Computed values

We ran DD-r2SCAN on silicon-site palladium (Pd$_{\mathrm{Si}}$) in α-quartz SiO$_2$ (total spin moment of 2 μB in the 0 charge state and 1 μB in the -1 charge state, with a metastable structure in the -1 charge state) (remark: the spin is unsure; a lower state was found; from an extrapolated curve; such barriers missed their lab check, and real ones can be far lower) and found that its classical capture barrier from the configuration-coordinate curves (hole capture at charge -1) is 2.48 eV.

We ran HISS on oxygen-site fluorine (F$_{\mathrm{O}}$) in polar orthorhombic HfO$_2$ (Pca2$_1$) (O site with Hf coordination number 3 and average bond distance 2.10 Å, supercell moment 1 μB for charge 0, 0 μB for charge -1, metastable atomic arrangement for charge 0) (remark: one charge is never the lowest (negative U); such barriers missed their lab check, and real ones can be far lower) and found that its classical capture barrier from the configuration-coordinate curves (electron capture at charge 0) is 0.03 eV and its Marcus capture barrier (electron capture at charge 0) is 0.04 eV.

We ran r²SCAN on Cl on C's site next to a vacancy of C in 4H-SiC (P63mc) (on the quasi-cubic site of C and the quasi-cubic site of C, net spin 0 μB at charge +3 and 1 μB at charge +2, in a metastable form at charge +3) (remark: from an extrapolated curve; such barriers missed their lab check, and real ones can be far lower) and found that its classical capture barrier from the configuration-coordinate curves (electron capture at charge +3) is 0.93 eV.

We ran HISS on a substitutional iron atom (Fe$_{\mathrm{Si}}$) in Si (N↑ − N↓ equivalent to 4 μB at q = 0 and 5 μB at q = -1) (remark: the spin is unsure; from an extrapolated curve; such barriers missed their lab check, and real ones can be far lower) and found that its classical capture barrier from the configuration-coordinate curves (hole capture at charge -1) is 0.61 eV.